First-principles data

At the r2SCAN+rVV10 level, Rb3CeBi2S6 in C2/m shows a mean Bader charge (Rb) of 0.80 e, a mean Bader charge (Ce) of 1.88 e, a mean Bader charge (Bi) of 1.38 e and a mean Bader charge (S) of -1.17 e. At the DFT-r2SCAN level, tetragonal NbRhPdPt in I-4m2 shows a mean Bader charge (Nb) of 1.58 e, a mean Bader charge (Rh) of -0.39 e, a mean Bader charge (Pd) of -0.36 e and a mean Bader charge (Pt) of -0.82 e. At the DFT-r2SCAN level, orthorhombic Sc2ZnSb in Amm2 shows a mean Bader charge (Sc) of 1.46 e, a mean Bader charge (Zn) of -1.21 e and a mean Bader charge (Sb) of -1.71 e. At the DFT-r2SCAN level, tetragonal Nb8In in I4/mmm shows a mean Bader charge (Nb) of 0.09 e and a mean Bader charge (In) of -0.74 e. According to r2SCAN+U, triclinic CuTi3Sn2(PO4)6 in P1 has a mean Bader charge (Cu) of 1.38 e, a mean Bader charge (Ti) of 2.50 e, a mean Bader charge (Sn) of 1.54 e, a mean Bader charge (P) of 3.90 e and a mean Bader charge (O) of -1.47 e. According to r2SCAN+rVV10, rhombohedral Bi3ScS6 in R-3 has a mean Bader charge (Bi) of 1.43 e, a mean Bader charge (Sc) of 1.87 e and a mean Bader charge (S) of -1.03 e. At the r2SCAN+rVV10 level, triclinic C24H24I2S2Si2 in P-1 shows a mean Bader charge (Si) of 2.93 e, a mean Bader charge (C) of -0.31 e, a mean Bader charge (H) of 0.03 e, a mean Bader charge (S) of 0.21 e and a mean Bader charge (I) of 0.11 e. At the DFT-r2SCAN level, tetragonal Hf5Co4Zn in P4/mmm shows a mean Bader charge (Hf) of 1.32 e, a mean Bader charge (Co) of -1.37 e and a mean Bader charge (Zn) of -1.09 e. At the DFT-r2SCAN level, Rb2CePd3F12 in R-3m shows a mean Bader charge (Rb) of 0.93 e, a mean Bader charge (Ce) of 2.57 e, a mean Bader charge (Pd) of 1.15 e and a mean Bader charge (F) of -0.66 e. At the r2SCAN+rVV10 level, rhombohedral K4Na3AgCl8 in R-3m shows a mean Bader charge (K) of 0.84 e, a mean Bader charge (Na) of 0.88 e, a mean Bader charge (Ag) of 0.61 e and a mean Bader charge (Cl) of -0.83 e. At the DFT-r2SCAN level, orthorhombic Ce2Ru2Sn in Cmmm shows a mean Bader charge (Ce) of 1.21 e, a mean Bader charge (Ru) of -0.97 e and a mean Bader charge (Sn) of -0.48 e. According to DFT-r2SCAN, orthorhombic Sr3IrIn in Pmmn has a mean Bader charge (Sr) of 1.19 e, a mean Bader charge (Ir) of -2.33 e and a mean Bader charge (In) of -1.25 e. According to DFT-r2SCAN, tetragonal Ti2RhIn in P4/mmm has a mean Bader charge (Ti) of 1.17 e, a mean Bader charge (Rh) of -1.55 e and a mean Bader charge (In) of -0.79 e. According to DFT-r2SCAN, Ca3Pd3Ag in Cmcm has a mean Bader charge (Ca) of 1.36 e, a mean Bader charge (Pd) of -1.19 e and a mean Bader charge (Ag) of -0.51 e. According to DFT-r2SCAN, monoclinic Sr2Pt6GeAs in C2/m has a mean Bader charge (Sr) of 1.49 e, a mean Bader charge (Pt) of -0.61 e, a mean Bader charge (Ge) of 0.54 e and a mean Bader charge (As) of 0.15 e. At the r2SCAN+U+rVV10 level, monoclinic RbCoMoCl6 in C2 shows a mean Bader charge (Rb) of 0.89 e, a mean Bader charge (Co) of 1.28 e, a mean Bader charge (Mo) of 1.76 e and a mean Bader charge (Cl) of -0.66 e. At the DFT-r2SCAN level, tetragonal RuPdPt14 in P4/mmm shows a mean Bader charge (Ru) of 0.60 e, a mean Bader charge (Pd) of 0.18 e and a mean Bader charge (Pt) of -0.06 e. At the DFT-r2SCAN level, orthorhombic SrCa3Mg3 in Cmmm shows a mean Bader charge (Sr) of 1.12 e, a mean Bader charge (Ca) of 1.10 e and a mean Bader charge (Mg) of -1.48 e. At the r2SCAN+U level, SrCa7Mn7TiO22 in Cm shows a mean Bader charge (Sr) of 1.58 e, a mean Bader charge (Ca) of 1.60 e, a mean Bader charge (Mn) of 1.86 e, a mean Bader charge (Ti) of 2.26 e and a mean Bader charge (O) of -1.28 e. According to r2SCAN+rVV10, zincblende InSb has a mean Bader charge (In) of 0.53 e and a mean Bader charge (Sb) of -0.53 e. According to r2SCAN+rVV10, triclinic C16H20Cu2MgN2O22 in P-1 has a mean Bader charge (N) of 0.34 e, a mean Bader charge (H) of 0.54 e, a mean Bader charge (Cu) of 1.27 e, a mean Bader charge (Mg) of 1.78 e, a mean Bader charge (C) of 0.55 e and a mean Bader charge (O) of -1.12 e. According to DFT-r2SCAN, triclinic Mn12SiP3 in P1 has a mean Bader charge (Mn) of 0.41 e, a mean Bader charge (Si) of -0.89 e and a mean Bader charge (P) of -1.36 e. According to DFT-r2SCAN, SrNi4P6 in C2/c has a mean Bader charge (Sr) of 1.38 e, a mean Bader charge (Ni) of 0.05 e and a mean Bader charge (P) of -0.27 e. According to DFT-r2SCAN, Ti6Sn5 in Immm has a mean Bader charge (Ti) of 0.91 e and a mean Bader charge (Sn) of -1.09 e.